Computed values

β-Ga1.75Al0.25O3–β-Ga0.75Al1.25O3 heterointerface on a (−201) β-AlIn0.25Ga0.75O3 substrate; a dielectric-dependent hybrid + spin-orbit coupling (remark: this method failed a lab check: barrier for holes); hole barrier from the first layer into the second 0.253 eV
Sn0.125Ge0.875–Si0.53125Ge0.375Sn0.09375 heterointerface on a (001) Ge0.9Sn0.1 substrate; HSE06 + spin-orbit coupling; hole barrier from the first layer into the second 0.330 eV; calculated first layer's gap 0.280 eV
In0.375Al0.625P0.9375Sb0.0625–ZnTe0.3125Se0.6875 heterointerface on a (110) GaAs substrate; HSE06 + spin-orbit coupling; hole barrier from the first layer into the second -0.0967 eV; calculated first layer's gap 1.91 eV; calculated second layer's gap 1.94 eV
Ga0.1875Al0.8125N–GaN heterointerface on a (10−10) Al0.5Ga0.5N substrate; HSE06 + spin-orbit coupling (remark: this method failed a lab check: barrier for holes); hole barrier from the first layer into the second -0.685 eV
Ga0.5625Al0.4375N–Ga0.3125Al0.6875N heterointerface on a (10−10) AlN substrate; HSE06 + spin-orbit coupling (remark: this method failed a lab check: barrier for holes); hole barrier from the first layer into the second 0.244 eV
NaSbO3–Sr0.5Ba0.5TiO3 heterointerface on a (001) SrTiO3 substrate; a dielectric-dependent hybrid + spin-orbit coupling; hole barrier from the first layer into the second -1.13 eV; calculated first layer's gap 3.31 eV; calculated second layer's gap 3.30 eV
PbTiO3–NaSbO3 heterointerface on a (001) NaNbO3 substrate; a dielectric-dependent hybrid + spin-orbit coupling; hole barrier from the first layer into the second 2.09 eV; calculated first layer's gap 2.35 eV; calculated second layer's gap 3.48 eV
ZnO–Zn0.8125Cd0.1875O heterointerface on a (0001) Cd0.25Zn0.75O substrate; HSE06 + spin-orbit coupling (remark: this method failed a lab check: barrier for holes); hole barrier from the first layer into the second -0.124 eV
GaSb0.3125P0.6875–AlP heterointerface on a (001) GaAs substrate; HSE06 + spin-orbit coupling; hole barrier from the first layer into the second 1.08 eV; calculated second layer's gap 1.89 eV
Ag0.5Na0.5TaO3–NaTaO3 heterointerface on a (001) KTaO3 substrate; a dielectric-dependent hybrid + spin-orbit coupling; hole barrier from the first layer into the second 0.490 eV; calculated first layer's gap 3.53 eV; calculated second layer's gap 4.06 eV
PbSnO3–KTaO3 heterointerface on a (001) KNb0.5Sb0.5O3 substrate; a dielectric-dependent hybrid + spin-orbit coupling; hole barrier from the first layer into the second 0.626 eV; calculated first layer's gap 3.18 eV; calculated second layer's gap 3.78 eV
CaSnO3/PbTiO3 on BaHf0.25Ti0.75O3(001); a dielectric-dependent hybrid + spin-orbit coupling; hole barrier from the first layer into the second -1.88 eV; calculated first layer's gap 4.60 eV; calculated second layer's gap 2.30 eV